Calculated properties

According to WC, the (11-20) surface of TlYS2 [R-3m] (4.0 Å film) has an ionization energy of 5.49 eV.

At the PBEsol level, a neutral B vacancy (site 2 of 6) in B2NP [Cm] (24-atom cell) (remark: doubtful: the result may have an error that comes from the set-up or the analysis) shows an average nearest-neighbor outward relaxation at the defect site of 0.207 angstrom.

At the LDA level, a freestanding sheet of trigonal TiSTe [P3m1] (1L nanosheet) (remark: doubtful) shows a work function Φ of 5.38 eV.

At the HSE06@PBE level, monoclinic Te8S (100) [C2] (film thickness 14.7 Å) shows a theoretical min. direct gap of 0.925 eV.